DFT results

crystal	space group	method	bulk elastic modulus [GPa]
Ru2OsO6	P42/mnm	DFT (r2SCAN)	272